According to GGA-PBEsol, F6Mg2Pb in P-31m, no. 162 (remark: without LO-TO splitting) has a highest-frequency Γ mode without LO–TO splitting of 454 cm-1.
According to SevenNet-l3i5 (machine-learned potential), MnRh5 in P-3m1, no. 164 (remark: without LO-TO splitting) has a highest-frequency Γ mode without LO–TO splitting of 316 cm-1.
According to GGA-PBEsol, CaGe2PdRh in I-4m2, no. 119 (remark: without LO-TO splitting) has a highest-frequency Γ mode without LO–TO splitting of 250 cm-1.
According to r2SCAN+D3(BJ), 1T-platinum diselenide in P-3m1, no. 164 (+1.5% (0001) biaxial strain) (remark: without LO-TO splitting) has a highest-frequency Γ mode without LO–TO splitting of 224 cm-1.
According to vdW-DF2, CsGa6 in Pm-3m, no. 221 (remark: without LO-TO splitting) has a highest-frequency Γ mode without LO–TO splitting of 278 cm-1.
According to MACE-MPA-0+D3(BJ) (machine-learned potential), CaSiP2O8 in C2/c (remark: without LO-TO splitting) has a highest-frequency Γ mode without LO–TO splitting of 1180 cm-1.
At the PET-OMAD-S (machine-learned potential) level, Pd2Si4VZr in Pmmm, no. 47 (remark: without LO-TO splitting) shows a highest-frequency Γ mode without LO–TO splitting of 344 cm-1.
At the GGA-PBEsol level, CdIn4MgY6 in P4/mmm, no. 123 (remark: without LO-TO splitting) shows a highest-frequency Γ mode without LO–TO splitting of 232 cm-1.
At the GGA-PBEsol level, Au4Pd4Ge in I4/mmm (remark: without LO-TO splitting) shows a highest-frequency Γ mode without LO–TO splitting of 186 cm-1.
At the SevenNet-l3i5 (machine-learned potential) level, Co2F6Pb in P-31m, no. 162 (remark: without LO-TO splitting) shows a highest-frequency Γ mode without LO–TO splitting of 386 cm-1.
At the GGA-PBEsol level, MnMoRh2 in P4/mmm, no. 123 (remark: not the ground state; without LO-TO splitting) shows a highest-frequency Γ mode without LO–TO splitting of 270 cm-1.
According to PET-OMat-S (machine-learned potential), FeIrN4 in P21212 (remark: without LO-TO splitting) has a highest-frequency Γ mode without LO–TO splitting of 970 cm-1.
At the MACE-MPA-0 (machine-learned potential) level, AgGaHg2Te4 in I-4, no. 82 (remark: without LO-TO splitting) shows a highest-frequency Γ mode without LO–TO splitting of 168 cm-1.
According to MACE-MPA-0 (machine-learned potential), TiMoSi2C4 in P3m1 (remark: without LO-TO splitting) has a highest-frequency Γ mode without LO–TO splitting of 725 cm-1.
At the GGA-PBEsol level, a 2D slab of cadmium bromide (remark: without LO-TO splitting) shows a highest-frequency Γ mode without LO–TO splitting of 180 cm-1.
According to GGA-PBEsol, CsScTe2 in P6_3/mmc, no. 194 (remark: without LO-TO splitting) has a highest-frequency Γ mode without LO–TO splitting of 241 cm-1.